First-principles data

Compound, Space group, Case, Functional, "κ_lat,c (300 K, BTE, PBEsol) [W/(m K)]"
Cd2Si2SbAs3, "C2, no. 5", temperature: 300, PBEsol, 5.35